{"formula": "gas-phase reaction Ru(dmbd)(CO)2 + Si(CH3)(OSiH3)3 → Ru(Si(OSiH3)3)(dmbd)(CH3)(CO)2", "case": "second reactant: a molecular model of a methyl; surface modeled: a low-k organosilicate; dmbd: 2,3-dimethylbutadiene", "xc": "ωB97X-D3(BJ)", "silicon–carbon distance across the broken bond in the product [Å]": 2.78, "Mayer's bond order for the ruptured silicon-carbon bond in the reaction product": 0.08, "distance between the newly bonded Ru and Si atoms in the product [Å]": 2.33, "Ru-Si Mayer BO (bond formed, product)": 0.84, "distance between the newly bonded Ru and C atoms in the product [Å]": 2.22, "Ru-C Mayer BO (bond formed, product)": 0.84}